Relaxed structures from a DFT study of these cases:
- a Si dangling bond (backed by three N) with added SH near the interface of Si3N4 on the polar faces of GaN
- a Si dangling bond (backed by three N) near the interface of Si3N4 on the polar faces of GaN

They can include metastable forms and reference structures, such as a clean host or a free molecule. Learned potentials proposed many of the starting structures, and made any amorphous part.

A periodic cell (Ga75H21N146SSi50, charge +4), relaxed in r2SCAN:
293
Lattice="11.4786 0 0 -0.4415 11.4701 0 -0.2932 -0.2245 23.9293" pbc="T T T"
H 7.442 10.203 0.005
N 10.214 1.221 0.471
N 0.075 6.625 0.553
N 9.283 4.375 0.711
N 6.281 4.912 0.715
N 1.738 0.433 0.823
N 7.05 1.96 0.757
N 3.911 2.7 0.824
N 0.853 3.569 0.847
N 3.124 5.758 0.812
N 2.222 8.844 0.809
N 10.589 9.63 0.779
N 4.339 11.067 0.763
N 8.36 7.342 0.936
N 5.331 8.062 0.854
N 7.484 10.387 0.995
Ga 8.789 2.478 1.3
Ga 6.583 0.245 1.409
Ga 0.456 1.672 1.382
Ga 4.905 6.246 1.37
Ga 1.785 7.069 1.397
Ga 10.177 7.848 1.377
Ga 0.888 10.179 1.383
Ga 9.289 10.956 1.358
Ga 3.426 0.87 1.469
Ga 5.75 3.112 1.474
Ga 2.639 3.998 1.506
Ga 11.028 4.863 1.459
Ga 7.962 5.549 1.489
Ga 3.972 9.32 1.491
Ga 7.059 8.608 1.57
N 0.405 1.738 3.336
N 8.836 2.495 3.278
N 4.853 6.289 3.307
N 1.751 7.067 3.326
N 10.155 7.842 3.318
N 0.859 10.118 3.344
N 9.265 10.933 3.31
N 6.575 0.189 3.363
N 3.513 0.943 3.399
N 5.698 3.247 3.383
N 2.626 4.011 3.398
N 11.017 4.824 3.356
N 7.923 5.541 3.387
N 3.952 9.35 3.395
N 7.042 8.601 3.459
Ga 1.722 0.441 4.005
Ga 10.137 1.23 4.01
Ga 7.058 1.971 3.983
Ga 0.846 3.503 4.019
Ga 9.254 4.257 4.006
Ga 6.149 5.022 4.024
Ga 3.078 5.802 4.012
Ga -0.011 6.595 4.031
Ga 8.395 7.333 4.032
Ga 5.269 8.07 4.044
Ga 2.165 8.862 4.02
Ga 10.576 9.645 3.991
Ga 7.492 10.422 4.01
Ga 4.391 11.148 4.05
Ga 3.944 2.72 4.05
N 7.032 1.985 5.932
N 9.241 4.274 5.939
N 3.05 5.808 5.944
N 10.557 9.65 5.936
N 1.713 0.457 5.96
N 10.121 1.227 5.957
N 3.924 2.744 5.979
N 0.84 3.511 5.955
N 6.136 5.036 5.95
N -0.036 6.585 5.96
N 8.37 7.345 5.957
N 5.247 8.087 5.968
N 2.151 8.874 5.955
N 7.477 10.416 5.95
N 4.368 11.159 5.985
Ga 6.582 0.206 6.601
Ga 3.47 0.963 6.622
Ga 0.404 1.732 6.633
Ga 8.788 2.492 6.594
Ga 5.698 3.245 6.593
Ga 2.601 4.025 6.611
Ga 11.005 4.791 6.597
Ga 7.908 5.556 6.565
Ga 4.81 6.302 6.607
Ga 1.735 7.091 6.6
Ga 10.127 7.881 6.604
Ga 7.024 8.625 6.568
Ga 3.917 9.369 6.6
Ga 0.832 10.153 6.626
Ga 9.238 10.913 6.609
N 8.766 2.504 8.538
N 5.673 3.246 8.539
N 10.999 4.8 8.543
N 7.885 5.574 8.495
N 4.791 6.298 8.544
N 1.721 7.099 8.535
N 10.114 7.914 8.546
N 6.998 8.635 8.506
N 3.894 9.364 8.538
N 6.553 0.202 8.556
N 3.451 0.979 8.575
N 0.397 1.737 8.601
N 2.583 4.029 8.562
N 0.825 10.162 8.593
N 9.223 10.92 8.564
Ga 9.208 4.309 9.12
Ga 6.134 5.028 9.143
Ga -0.053 6.612 9.134
Ga 8.337 7.366 9.108
Ga 5.238 8.095 9.127
Ga 10.092 1.237 9.194
Ga 7 1.987 9.179
Ga 3.904 2.763 9.205
Ga 0.834 3.525 9.239
Ga 3.014 5.813 9.192
Ga 2.135 8.871 9.217
Ga 7.452 10.403 9.17
Ga 4.323 11.148 9.153
Ga 1.712 0.456 9.28
Ga 10.549 9.69 9.273
N 9.182 4.353 11.046
N 8.328 7.397 11.026
N 10.058 1.261 11.137
N 6.128 5.004 11.094
N 2.988 5.819 11.145
N -0.079 6.653 11.055
N 5.227 8.066 11.066
N 7.424 10.404 11.137
N 4.263 11.109 11.095
N 6.982 1.973 11.15
N 3.887 2.779 11.176
N 0.812 3.547 11.241
N 2.123 8.851 11.181
N 1.716 0.455 11.283
N 10.541 9.76 11.31
Ga 10.939 4.886 11.637
Ga 6.474 0.162 11.672
Ga 8.762 2.578 11.688
Ga 7.857 5.641 11.68
Ga 4.786 6.27 11.669
Ga 10.07 7.919 11.714
Ga 6.981 8.606 11.682
Ga 3.911 9.299 11.724
Ga 3.497 0.984 11.813
Ga 5.669 3.242 11.754
Ga 1.65 7.069 11.8
Ga 9.115 11.016 11.844
Ga 0.336 1.734 11.856
Ga 2.582 4.069 11.893
Ga 0.898 10.128 11.99
H 0.188 1.554 13.399
N 6.064 -0.04 13.498
H 3.913 1.2 13.461
N 8.897 2.972 13.549
N 10.736 5.224 13.574
N 8.025 5.8 13.61
N 4.971 6.118 13.578
N 9.941 7.836 13.622
N 6.929 8.306 13.582
N 1.348 7.142 13.737
N 3.994 8.7 13.73
N 5.539 3.161 13.847
N 2.917 4.302 13.81
N 8.976 0.017 13.925
H -0.073 4.558 13.984
N 1.475 9.843 13.972
H 6.511 3.38 14.093
Si 9.093 4.594 14.065
Si 8.341 7.439 14.13
H 4.209 9.64 14.102
Si 5.437 7.641 14.165
Si 4.551 4.659 14.335
Si -0.282 6.848 14.256
H 0.383 2.697 14.425
Si 5.466 1.302 14.458
Si 2.312 8.377 14.453
H 9.271 10.991 14.476
Si 6.908 11.173 14.581
Si 8.755 1.725 14.69
N 0.485 3.424 15.145
N 7.157 1.367 15.219
Si 2.099 3.94 15.274
Si 0.797 10.623 15.269
N 1.44 0.834 15.532
N 9.142 4.375 15.742
N 10.572 10.695 15.706
N 8.403 7.853 15.845
N 4.567 0.458 15.852
N 9.991 1.873 15.938
N 3.282 2.783 15.862
N 5.617 7.653 15.884
N 6.516 10.164 15.882
N 11.013 6.787 16.02
Si 10.535 3.489 16.145
N 4.688 4.849 16.066
N 2.71 8.094 16.146
Si -0.191 0.854 16.291
Si 2.956 1.196 16.267
H 8.973 5.168 16.345
N 1.909 5.266 16.426
Si 6.971 8.584 16.406
Si 4.29 7.978 16.842
Si 5.206 10.869 16.843
H 6.356 2.014 16.948
Si 4.523 3.36 16.941
Si 9.713 7.574 16.911
N 1.176 10.068 16.924
Si 0.446 5.792 17.146
Si 3.43 5.406 17.174
Si -0.48 10.241 17.32
N 4.166 9.611 17.487
N 5.646 2.317 17.627
N 11.04 4.178 17.612
Si 2.421 9.207 17.582
N 2.566 1.403 17.93
N 10.194 8.936 17.947
N 11.208 0.394 18.04
H 6.666 5.851 17.985
N 3.975 6.751 18.036
N 6.828 0.098 18.107
N 9.268 6.413 18.112
N 7.042 8.76 18.124
N 3.569 4.052 18.23
H 1.958 0.697 18.322
H 8.83 2.113 18.56
N 0.471 6.812 18.562
Si 7.338 10.354 18.848
Si 2.701 2.774 18.946
Si 7.833 5.881 18.884
Si 5.849 1.217 19.03
Si 10.115 3.932 19.052
N 2.04 8.877 19.316
N 9.412 2.205 19.409
N 8.433 4.375 19.395
Si 10.464 6.517 19.363
Si 10.317 0.65 19.527
N 8.927 10.664 19.56
Si 4.017 6.478 19.736
Si 6.454 8.15 19.671
Si 10.058 9.298 19.655
N 4.939 -0.076 19.888
Si 1.428 7.355 19.926
N 1.325 3.074 19.977
N 3.887 2.347 20.102
N 10.938 5.008 20.091
N 6.422 2.435 20.197
N 2.403 5.964 20.214
N 4.805 8.024 20.155
N 7.444 6.877 20.28
N 9.831 7.771 20.332
N 6.618 9.765 20.294
N 2.147 0.355 20.479
Si 7.876 3.197 20.479
N 5.077 5.217 20.459
Si 1.124 4.707 20.61
N -0.056 9.902 20.582
Si 1.697 10.094 20.57
Si 5.023 3.423 20.683
Si 3.788 0.766 20.762
Si 4.749 9.763 20.759
Si 1.153 1.626 21.053
N 11.01 0.937 21.171
H -0.422 10.673 21.154
Si 8.657 7.375 21.513
N 0.626 7.427 21.591
H 0.093 8.295 21.606
N 3.109 9.859 21.653
S 5.548 6.007 21.931
Si 7.236 10.106 21.897
N 7.665 3.784 22.149
N 8.383 0.311 22.178
N 0.834 4.876 22.341
N 8.169 8.754 22.338
N 4.085 0.868 22.442
N 4.757 3.4 22.403
N 9.535 6 22.385
N 5.511 10.126 22.365
N 1.772 2.327 22.521
N 10.288 3.01 22.545
Si 9.869 1.227 22.58
H 7.64 0.783 22.716
Si -0.17 6.259 22.672
Si 9.144 4.323 22.888
Si 4.039 10.768 22.945
Si 3.504 2.323 23.04
Si 6.125 4.22 22.985
Si 0.496 3.367 23.061
H 2.767 5.494 23.721
H 1.972 8.623 23.715
H 10.212 9.397 23.689
H 5.087 7.952 23.768
H 8.008 7.26 23.857

A periodic cell (Ga75H21N146SSi50), relaxed in r2SCAN:
293
Lattice="11.4786 0 0 -0.4415 11.4701 0 -0.2932 -0.2245 23.9293" pbc="T T T"
H 5.282 8.179 0.03
H 7.277 10.256 0.027
N 10.161 1.233 0.443
N 0.03 6.627 0.533
N 9.177 4.406 0.679
N 1.685 0.427 0.843
N 6.99 1.962 0.794
N 3.837 2.703 0.831
N 0.76 3.563 0.828
N 6.134 4.965 0.778
N 2.172 8.856 0.848
N 10.538 9.633 0.785
N 4.302 11.081 0.772
N 3.059 5.771 0.887
N 8.299 7.361 0.938
N 5.272 8.122 1.047
N 7.428 10.402 1.014
Ga 8.737 2.496 1.25
Ga 10.136 7.836 1.349
Ga 9.238 10.977 1.32
Ga 6.53 0.263 1.437
Ga 0.404 1.678 1.357
Ga 5.684 3.151 1.429
Ga 10.95 4.873 1.412
Ga 4.751 6.275 1.438
Ga 1.782 7.026 1.367
Ga 0.839 10.18 1.392
Ga 3.374 0.892 1.455
Ga 2.582 4.077 1.465
Ga 7.849 5.561 1.466
Ga 7.022 8.629 1.619
Ga 3.901 9.362 1.551
N 0.356 1.741 3.335
N 8.795 2.504 3.267
N 10.966 4.831 3.334
N 10.107 7.845 3.312
N 9.221 10.94 3.3
N 6.532 0.194 3.397
N 3.474 0.947 3.405
N 5.651 3.256 3.378
N 2.568 3.998 3.408
N 7.874 5.55 3.384
N 4.814 6.312 3.407
N 1.692 7.09 3.355
N 0.812 10.123 3.365
N 7.016 8.618 3.511
N 3.898 9.375 3.459
Ga 1.681 0.45 3.99
Ga 10.093 1.238 3.992
Ga 7.013 1.991 3.962
Ga 3.896 2.732 4.034
Ga 0.801 3.508 3.997
Ga 9.211 4.266 3.982
Ga 6.102 5.027 4.03
Ga 3.021 5.803 3.987
Ga -0.051 6.6 4.017
Ga 8.359 7.331 4.034
Ga 2.111 8.861 4.039
Ga 10.528 9.647 3.98
Ga 7.46 10.437 4.024
Ga 5.228 8.085 4.071
Ga 4.345 11.166 4.074
N 7.007 1.987 5.932
N 9.215 4.274 5.932
N 10.527 9.647 5.938
N 1.686 0.457 5.962
N 10.093 1.224 5.955
N 3.9 2.743 5.981
N 0.808 3.51 5.952
N 6.115 5.03 5.968
N 3.019 5.804 5.951
N -0.067 6.581 5.963
N 8.346 7.341 5.97
N 5.225 8.095 6.003
N 2.124 8.875 5.983
N 7.454 10.42 5.971
N 4.343 11.165 6.012
Ga 6.559 0.212 6.61
Ga 3.443 0.967 6.629
Ga 0.379 1.732 6.625
Ga 8.763 2.492 6.586
Ga 5.672 3.242 6.595
Ga 2.574 4.024 6.603
Ga 10.979 4.788 6.591
Ga 7.885 5.55 6.57
Ga 4.782 6.298 6.603
Ga 1.71 7.083 6.599
Ga 10.105 7.878 6.607
Ga 7.004 8.625 6.58
Ga 3.892 9.372 6.616
Ga 0.805 10.153 6.627
Ga 9.217 10.913 6.615
N 8.758 2.497 8.537
N 5.665 3.237 8.544
N 10.992 4.79 8.541
N 7.88 5.564 8.504
N 4.787 6.288 8.548
N 1.717 7.088 8.538
N 6.997 8.628 8.522
N 6.547 0.196 8.567
N 3.442 0.968 8.58
N 0.388 1.728 8.596
N 2.576 4.019 8.559
N 10.11 7.905 8.554
N 3.891 9.357 8.554
N 0.816 10.15 8.595
N 9.215 10.91 8.572
Ga 9.205 4.3 9.128
Ga -0.054 6.6 9.139
Ga 8.334 7.355 9.121
Ga 5.233 8.083 9.141
Ga 10.086 1.228 9.196
Ga 6.993 1.982 9.19
Ga 3.896 2.751 9.219
Ga 0.832 3.514 9.243
Ga 6.127 5.017 9.158
Ga 3.013 5.8 9.201
Ga 2.133 8.859 9.224
Ga 7.444 10.397 9.189
Ga 4.315 11.142 9.177
Ga 1.705 0.444 9.288
Ga 10.546 9.681 9.287
N 9.198 4.341 11.049
N 8.344 7.377 11.034
N 10.063 1.243 11.133
N 6.141 4.986 11.107
N 3.005 5.801 11.144
N -0.059 6.633 11.056
N 5.244 8.047 11.076
N 4.274 11.094 11.11
N 6.993 1.964 11.154
N 3.895 2.758 11.172
N 0.827 3.526 11.238
N 2.146 8.832 11.178
N 7.43 10.395 11.155
N 1.716 0.429 11.269
N 10.554 9.744 11.316
Ga 6.475 0.157 11.705
Ga 8.774 2.565 11.694
Ga 10.96 4.867 11.652
Ga 7.871 5.623 11.712
Ga 4.796 6.252 11.705
Ga 10.093 7.897 11.726
Ga 6.997 8.587 11.7
Ga 5.667 3.22 11.775
Ga 1.676 7.049 11.814
Ga 3.932 9.283 11.751
Ga 3.49 0.965 11.864
Ga 0.349 1.712 11.854
Ga 2.602 4.052 11.923
Ga 9.127 11.001 11.867
Ga 0.929 10.102 12.009
H 3.767 1.124 13.444
H 0.199 1.52 13.389
N 6.099 -0.002 13.533
N 8.948 2.949 13.544
N 10.793 5.197 13.582
N 8.082 5.772 13.626
N 5.011 6.098 13.6
N 9.999 7.817 13.62
N 6.983 8.276 13.588
N 1.403 7.119 13.735
N 4.06 8.676 13.741
N 2.947 4.274 13.795
N 9.025 -0.008 13.922
N 5.577 3.135 13.859
H -0.015 4.532 14.001
N 1.569 9.805 13.951
H 6.548 3.384 14.084
Si 9.15 4.57 14.076
Si 8.403 7.415 14.138
H 4.262 9.613 14.127
Si 5.496 7.604 14.194
Si -0.218 6.833 14.257
H 0.443 2.655 14.443
Si 4.552 4.646 14.354
Si 2.385 8.326 14.478
H 9.32 10.963 14.475
Si 5.591 1.327 14.561
Si 6.956 11.176 14.599
Si 8.833 1.712 14.703
N 0.548 3.392 15.147
Si 0.892 10.589 15.239
N 7.252 1.372 15.264
Si 2.172 3.899 15.262
N 1.518 0.797 15.486
N 9.199 4.321 15.743
N 10.667 10.638 15.666
N 3.364 2.726 15.833
N 8.474 7.857 15.84
N 4.653 0.451 15.886
N 10.093 1.828 15.902
N 5.698 7.64 15.905
N 6.582 10.169 15.897
N -0.392 6.782 16.005
N 4.703 4.822 16.085
Si 10.61 3.452 16.167
N 2.803 8.023 16.165
Si -0.102 0.799 16.266
Si 3.017 1.164 16.262
H 9.042 5.112 16.354
N 1.949 5.246 16.392
Si 7.045 8.592 16.413
Si 9.803 7.58 16.888
Si 4.376 7.905 16.904
N 1.289 10.019 16.879
Si 5.268 10.854 16.894
H 6.419 2.053 17.05
Si 4.531 3.329 16.972
Si 0.496 5.745 17.141
Si 3.441 5.379 17.209
Si -0.362 10.192 17.286
N 4.246 9.57 17.501
N 11.069 4.203 17.605
Si 2.512 9.156 17.584
N 5.692 2.35 17.708
H 6.807 6.038 17.81
N 2.589 1.33 17.911
N 10.304 8.911 17.93
N -0.138 0.313 17.99
N 6.862 0.118 18.144
N 9.387 6.43 18.079
N 4.061 6.678 18.106
N 7.132 8.792 18.116
N 3.478 3.975 18.183
H 2.047 0.585 18.32
H 8.748 2.128 18.643
N 0.588 6.745 18.571
Si 7.914 5.981 18.777
Si 2.663 2.707 18.922
Si 7.399 10.379 18.854
Si 10.061 3.881 19.043
Si 5.923 1.258 19.128
N 9.647 2.2 19.113
N 8.356 4.422 19.332
N 2.096 8.837 19.315
Si 10.376 0.684 19.409
Si 10.558 6.504 19.362
N 8.997 10.676 19.492
Si 6.52 8.163 19.648
Si 10.114 9.291 19.631
N 4.977 -0.078 19.924
Si 4.297 6.276 19.862
Si 1.599 7.251 19.914
N 1.293 3.009 19.957
N 3.807 2.271 20.105
N 5.451 4.82 20.055
N 10.927 4.97 20.067
N 4.894 8.013 20.114
N 2.545 5.833 20.23
N 7.473 6.872 20.221
N 9.888 7.766 20.307
N 6.668 9.777 20.29
N 6.422 2.43 20.365
Si 7.096 4.02 20.401
N 2.136 0.3 20.495
Si 1.126 4.643 20.595
N -0.03 9.873 20.597
Si 1.715 10.044 20.568
Si 4.909 3.322 20.719
Si 3.771 0.711 20.78
Si 4.79 9.743 20.75
Si 1.13 1.583 21.046
N 10.989 0.929 21.132
H -0.387 10.689 21.11
N 0.701 7.353 21.546
Si 8.682 7.363 21.451
H 0.167 8.222 21.511
N 3.141 9.853 21.648
Si 7.253 10.088 21.901
N 8.367 0.27 22.152
N 7.332 4.321 22.167
H 5.955 7.168 22.227
N 0.772 4.818 22.311
N 8.166 8.716 22.32
N 4.527 3.558 22.392
N 9.535 6.019 22.35
S 4.821 6.464 22.402
N 5.527 10.125 22.377
H 7.567 0.806 22.509
N 4.061 0.897 22.462
Si 9.802 1.251 22.494
N 1.668 2.283 22.533
N 10.106 3.029 22.514
Si -0.166 6.228 22.634
Si 8.957 4.396 22.832
Si 4.044 10.788 22.944
Si 3.415 2.359 23.039
Si 0.376 3.344 23.035
Si 5.769 4.611 22.975
H 10.184 9.396 23.693
H 1.955 8.638 23.756
H 7.95 7.313 23.859

A periodic cell (Ga75H21N146SSi50), relaxed in r2SCAN:
293
Lattice="11.4786 0 0 -0.4415 11.4701 0 -0.2932 -0.2245 23.9293" pbc="T T T"
H 7.427 10.26 0.022
N 10.17 1.235 0.444
N 0.038 6.628 0.534
N 9.177 4.408 0.682
N 1.696 0.43 0.84
N 6.996 1.962 0.779
N 3.843 2.705 0.833
N 0.772 3.572 0.831
N 6.125 4.983 0.754
N 10.552 9.641 0.798
N 4.293 11.077 0.772
N 3.094 5.797 0.851
N 8.312 7.364 0.942
N 2.174 8.861 0.852
N 5.283 8.117 0.998
N 7.455 10.403 1.018
Ga 8.738 2.501 1.257
Ga 6.543 0.257 1.424
Ga 0.418 1.682 1.362
Ga 5.697 3.169 1.415
Ga 10.952 4.878 1.415
Ga 1.793 7.035 1.37
Ga 10.137 7.844 1.355
Ga 0.857 10.181 1.404
Ga 9.256 10.976 1.355
Ga 3.378 0.894 1.475
Ga 2.604 4.103 1.457
Ga 7.84 5.573 1.46
Ga 4.787 6.361 1.458
Ga 3.958 9.297 1.52
Ga 6.962 8.608 1.585
N 0.365 1.747 3.336
N 8.801 2.506 3.268
N 10.971 4.834 3.335
N 10.119 7.849 3.316
N 9.236 10.949 3.32
N 6.54 0.194 3.385
N 3.479 0.956 3.414
N 5.662 3.258 3.367
N 2.577 4.011 3.397
N 7.877 5.552 3.38
N 4.814 6.302 3.431
N 1.702 7.089 3.353
N 0.818 10.129 3.373
N 7.036 8.625 3.507
N 3.895 9.386 3.457
Ga 1.687 0.453 3.998
Ga 10.103 1.247 4
Ga 7.017 1.989 3.958
Ga 3.906 2.743 4.029
Ga 0.811 3.516 3.994
Ga 9.213 4.272 3.98
Ga 6.108 5.028 4.032
Ga 3.03 5.809 4.002
Ga -0.043 6.604 4.018
Ga 8.363 7.339 4.027
Ga 5.239 8.096 4.038
Ga 2.125 8.867 4.036
Ga 10.538 9.647 3.989
Ga 7.467 10.432 4.019
Ga 4.351 11.162 4.066
N 7.012 1.989 5.929
N 9.221 4.276 5.932
N 10.533 9.65 5.947
N 1.692 0.461 5.968
N 10.1 1.23 5.962
N 3.905 2.749 5.979
N 0.816 3.514 5.951
N 6.123 5.031 5.973
N 3.022 5.807 5.962
N -0.061 6.584 5.965
N 8.354 7.342 5.97
N 5.232 8.1 5.991
N 2.128 8.876 5.985
N 7.46 10.425 5.971
N 4.35 11.17 6.011
Ga 6.565 0.214 6.608
Ga 3.451 0.971 6.626
Ga 0.386 1.737 6.628
Ga 8.767 2.496 6.586
Ga 5.678 3.245 6.596
Ga 2.58 4.027 6.607
Ga 10.985 4.79 6.59
Ga 7.891 5.554 6.57
Ga 4.791 6.307 6.597
Ga 1.714 7.088 6.604
Ga 10.109 7.879 6.608
Ga 7.007 8.627 6.571
Ga 3.901 9.372 6.608
Ga 0.813 10.154 6.63
Ga 9.221 10.916 6.615
N 8.761 2.5 8.539
N 5.669 3.239 8.547
N 10.996 4.792 8.543
N 7.884 5.567 8.506
N 4.791 6.292 8.548
N 1.72 7.091 8.544
N 7 8.63 8.52
N 6.551 0.199 8.569
N 3.447 0.972 8.582
N 0.393 1.732 8.601
N 2.58 4.021 8.564
N 10.114 7.907 8.558
N 3.895 9.36 8.552
N 0.821 10.154 8.601
N 9.22 10.913 8.575
Ga 9.209 4.303 9.129
Ga -0.051 6.602 9.142
Ga 8.336 7.358 9.121
Ga 5.237 8.086 9.139
Ga 10.089 1.231 9.196
Ga 6.996 1.983 9.191
Ga 3.901 2.754 9.22
Ga 0.836 3.518 9.245
Ga 6.13 5.021 9.156
Ga 3.018 5.803 9.201
Ga 2.139 8.862 9.224
Ga 7.447 10.398 9.186
Ga 4.319 11.143 9.174
Ga 1.711 0.447 9.289
Ga 10.55 9.683 9.287
N 8.345 7.38 11.037
N 10.066 1.245 11.136
N 9.2 4.342 11.052
N 6.142 4.989 11.109
N 3.008 5.803 11.148
N -0.058 6.636 11.061
N 5.246 8.049 11.078
N 4.276 11.095 11.111
N 6.994 1.965 11.158
N 3.898 2.761 11.176
N 0.829 3.529 11.243
N 2.148 8.833 11.183
N 7.432 10.394 11.155
N 1.722 0.432 11.277
N 10.557 9.746 11.32
Ga 6.478 0.156 11.704
Ga 8.775 2.566 11.695
Ga 10.961 4.869 11.653
Ga 7.873 5.625 11.711
Ga 4.799 6.254 11.708
Ga 10.093 7.9 11.728
Ga 6.997 8.589 11.704
Ga 5.671 3.224 11.777
Ga 1.677 7.051 11.817
Ga 3.934 9.284 11.752
Ga 3.498 0.969 11.861
Ga 0.351 1.715 11.856
Ga 2.604 4.056 11.926
Ga 9.128 11.002 11.864
Ga 0.932 10.104 12.01
H 3.807 1.137 13.45
H 0.199 1.524 13.393
N 6.096 -0.015 13.532
N 8.945 2.949 13.547
N 10.791 5.196 13.585
N 8.08 5.773 13.629
N 5.01 6.099 13.606
N 9.996 7.818 13.625
N 6.979 8.277 13.596
N 1.401 7.118 13.741
N 4.058 8.674 13.75
N 2.945 4.275 13.801
N 9.019 -0.008 13.926
N 5.574 3.137 13.862
H -0.017 4.533 14.002
N 1.569 9.803 13.959
H 6.544 3.382 14.092
Si 9.147 4.569 14.077
Si 8.399 7.415 14.141
H 4.259 9.612 14.131
Si 5.492 7.605 14.203
Si -0.222 6.832 14.259
H 0.441 2.657 14.444
Si 4.55 4.647 14.359
Si 5.573 1.32 14.547
Si 2.385 8.322 14.485
H 9.314 10.962 14.476
Si 6.95 11.174 14.602
Si 8.823 1.71 14.704
N 0.546 3.389 15.152
Si 0.885 10.584 15.244
N 7.239 1.369 15.262
Si 2.17 3.899 15.268
N 1.51 0.792 15.492
N 9.195 4.32 15.745
N 10.659 10.634 15.67
N 3.36 2.721 15.837
N 8.468 7.855 15.846
N 4.643 0.442 15.884
N 10.084 1.826 15.907
N 5.692 7.639 15.918
N 6.578 10.168 15.906
N -0.397 6.778 16.008
N 4.699 4.822 16.093
Si 10.604 3.449 16.166
N 2.802 8.016 16.176
Si -0.112 0.796 16.267
Si 3.012 1.159 16.262
H 9.038 5.11 16.357
N 1.949 5.241 16.404
Si 7.04 8.59 16.421
Si 9.797 7.573 16.891
Si 4.373 7.892 16.926
N 1.277 10.011 16.886
Si 5.256 10.848 16.89
H 6.409 2.039 17.046
Si 4.528 3.326 16.971
Si 0.492 5.741 17.141
Si 3.44 5.376 17.228
Si -0.373 10.187 17.288
N 4.239 9.568 17.515
N 11.064 4.197 17.608
Si 2.505 9.149 17.583
N 5.688 2.342 17.707
H 6.792 6.045 17.831
N 2.584 1.314 17.914
N 10.288 8.91 17.933
N -0.149 0.306 17.996
N 9.377 6.425 18.082
N 4.057 6.67 18.136
N 7.13 8.794 18.13
N 6.842 0.114 18.151
N 3.48 3.964 18.189
H 2.01 0.582 18.303
H 8.749 2.122 18.634
N 0.577 6.748 18.567
Si 7.906 5.98 18.789
Si 2.667 2.694 18.92
Si 7.387 10.382 18.854
Si 10.056 3.876 19.043
Si 5.915 1.263 19.132
N 9.64 2.196 19.12
N 8.354 4.42 19.335
N 2.094 8.831 19.323
Si 10.37 0.682 19.417
Si 10.553 6.492 19.36
N 8.983 10.673 19.513
Si 10.104 9.281 19.634
Si 6.524 8.164 19.663
Si 4.293 6.258 19.927
Si 1.588 7.24 19.911
N 4.986 -0.107 19.969
N 1.309 2.997 19.967
N 3.84 2.242 20.075
N 5.462 4.801 20.061
N 10.927 4.96 20.067
N 4.893 8.025 20.1
N 2.521 5.814 20.222
N 7.466 6.873 20.24
N 9.89 7.753 20.306
N 6.654 9.794 20.306
N 6.436 2.413 20.372
Si 7.102 4.01 20.409
N 2.133 0.289 20.504
Si 1.125 4.635 20.596
N -0.044 9.871 20.598
Si 1.694 10.032 20.568
Si 4.921 3.304 20.722
Si 4.752 9.709 20.706
Si 3.765 0.704 20.777
N 10.984 0.925 21.14
Si 1.126 1.577 21.054
H -0.4 10.686 21.113
N 0.703 7.351 21.548
Si 8.692 7.352 21.457
H 0.166 8.217 21.518
N 3.129 9.83 21.663
Si 7.359 10.101 21.86
N 8.358 0.283 22.163
N 7.329 4.332 22.163
N 0.776 4.815 22.311
N 8.234 8.747 22.302
N 4.536 3.534 22.385
N 9.539 6.016 22.352
S 4.797 6.505 22.363
N 5.511 10.01 22.433
N 4.062 0.891 22.456
Si 9.81 1.261 22.515
N 1.672 2.277 22.538
N 10.108 3.033 22.516
H 7.568 0.795 22.577
Si -0.161 6.226 22.644
Si 8.951 4.397 22.84
H 5.441 9.109 22.946
Si 3.418 2.362 23.048
Si 0.38 3.345 23.042
Si 5.753 4.644 22.953
Si 3.945 10.791 22.968
H 3.694 6.1 23.11
H 10.196 9.411 23.706
H 1.946 8.633 23.761
H 7.942 7.284 23.864
